Simulation summary

Q: What does hybrid DFT (HSE06) give for a vacancy on Si's site in 4H-SiC (P63mc) (4H polytype, hexagonal (h) Si site, charge +2) (remark: from a small supercell, whose images affect the defect strongly; a lower structure may have been missed; this charge state may not be the stable one)?
A: The vacancy–C distance (3 nearest C atoms) is 2.12 Å and the vacancy–C distance (4th nearest C atom) is 2.15 Å.

Task: estimate the a collision-limit estimate on ωB97M-V//PBE0-D3(BJ) result for the gas-phase reaction Fe(hfac)3 → Fe(hfac)2 + hfac (hfac: hexafluoroacetylacetonato) (remark: not checked against measurements; a ground state's spin is unsure).
Answer: log10 of the upper-bound first-order rate constant (s⁻¹) in the high-pressure limit at 200 °C -3.1, log10 of the upper-bound first-order rate constant (s⁻¹) in the high-pressure limit at 300 °C 1.2 and log10 of the upper-bound first-order rate constant (s⁻¹) in the high-pressure limit at 400 °C 4.1

Task: estimate the ωB97X-D3(BJ) result for gaseous BH3(OH2)⁻ (doublet, in loosely held pieces, anion of: aquatrihydridoboron) (remark: the ion is at best metastable).
Answer: Hirshfeld partial charge on boron -0.39 e and net Hirshfeld spin population at the B site 0.69

Q: What does BEEF-vdW on rev-vdW-DF2 geometries give for an ordered monolayer of the thiol C2H6S (R-SH → RS* + H*, R = ethyl, H* on a surface anion) on pristine m-ZrO2(-111) (1-molecule cell, 2.25 molecules/nm²) (remark: this kind of calculation missed its lab check; such changes were mostly too negative)?
A: The Φ_coated − Φ_uncoated (step in E_vac at zero band bending) is -0.68 eV.

Q: What does HSE06 on r2SCAN geometries give for an O atom (bonded to 2 In and 1 Zn; 3.41 Å from the defect) at an O vacancy holding two H (charge +2; as one H on metal and a hydroxyl; the missing O was bonded to 2 In and 2 Zn; nearest metals Zn at 1.9 Å, Zn at 2.0 Å, In at 2.3 Å, In at 2.7 Å and Ga at 3.5 Å) in amorphous InGaZnO4 of low density (5.24 g/cm³) (remark: such values missed their lab check; a learned potential made the glass)?
A: The ¹⁷O quadrupole coupling constant (C_Q) is 6.52 MHz.

Task: estimate the hybrid DFT (HSE06) result for W-substitutional Mo in freestanding ML 2H-WS2 (remark: not checked against measurements).
Answer: zero-charge formation energy from bcc Mo and bcc W metals -0.20 eV

Task: estimate the DFT-PBEsol result for polar orthorhombic (Pca21) ZrO2 with Gd on 6.25% of the cation sites and F on 3.12% of the anion sites (stress-free, one quasi-random Zr30Gd2O62F2 cell, lowest unconstrained path found for polarization reversal in 32 formula units) (remark: not checked against measurements).
Answer: energy barrier for polarization reversal 34.3 meV per formula unit

Task: estimate the DFT-PBEsol result for orthorhombic Sc3OsC4 (Immm, no. 71) (r²SCAN geometry, a < b < c setting).
Answer: ⟨vF⟩ 4.22 ×10⁵ m/s

Q: What does PBEsol ΔSCF on r2SCAN+rVV10 geometries give for a Sn atom (in C8H25N4Sn; bonded to 4 N, and to O of the surface) of reacted Sn(NMe2)4 (turned into C8H25N4Sn (with H from the slab, on O)) on amorphous SiO2 bearing 4.1 OH groups per square nanometer (coverage = 0.69/nm2) (remark: not checked against measurements; one small patch, and a learned potential made the glass; the surface is metastable, as it has a lower form; other products may be lower)?
A: The core-level Sn 3d5/2 binding-energy shift (relative to Sn bonded to 4 N in gaseous Sn(NMe2)4) is 0.52 eV.

Q: What does r2SCAN + spin-orbit coupling give for orthorhombic SrMgPt (Pnma, no. 62) (r2SCAN-relaxed structure, b < a < c)?
A: The ⟨vF⟩ is 6.10 ×10⁵ m/s.

Task: estimate the CCSD(T)//ωB97X-D3(BJ) result for the gas-phase dissociative ionization e⁻ + TaCl2Br2 → TaClBr2⁺ + Cl + 2 e⁻ (remark: not checked against measurements).
Answer: thermochemical threshold at 0 K 11.71 eV

Q: What does r2SCAN+rVV10 give for single Pd atom on free-standing monolayer 1H-WSe2 with one Se of the top layer substituted by O (at the top of the penetration barrier)?
A: The deformation energy of the sheet is 5.83 eV.

Q: What does DFT (r2SCAN) give for Si3Ge (P-4m2) doped with indium to 3.8×10²⁰ cm⁻³ (1.04% of the silicon sites) (ordered alloy, periodic array of neutral dopants, site beside 2 Si and 2 Ge, at the undoped r2SCAN lattice, site symmetry mm2) (remark: not checked against measurements; another form is close in energy, and other methods may prefer it)?
A: The spin-orbit-induced change in the band-filling energy Ev − EF of the undoped host at equivalent rigid-band hole doping is 0.036 eV.

Q: What does DD-r2SCAN give for a Si–vacancy defect pair (Si_Hf–v_O) in monoclinic hafnium(IV) oxide (P2_1/c, no. 14) (global-minimum configuration found for each charge state) (remark: not checked against measurements)?
A: The Ω_rel at q = 0 is 2.8 Å3, the dE_f/dε for biaxial strain in the (001) plane, tension positive, q = 0 is 33 meV/% and the ∂E_form/∂ε for [100] uniaxial loading with free lateral relaxation, tensile strain positive, charge 0 is 8 meV/%.

Task: estimate the ωB97M(2)//PBE0-D3(BJ) result for the gas-phase reaction Hf(iPr)(NMe2)3 → HfH(NMe2)3 + propene (remark: not checked against measurements).
Answer: single-step barrier height in enthalpy at 298 K 136.8 kJ mol⁻¹

Q: What does RPBE//r2SCAN+rVV10 give for the reaction AlMe2* → AlMe* + Me* (further dissociation; following AlMe3 → AlMe2* + Me*; the grafted Al is bonded to three Ru of the surface) on Ru(0001) surface, no adsorbates or surface termination groups (in-plane supercell area 1.01 nm²) (remark: not checked against measurements; a ligand had already left the adsorbed group, unlike in the equation; other bonds change too; the starting fragment isn't quite the equation's; the surface rearranged as it relaxed)?
A: The E_rxn is 1.05 eV.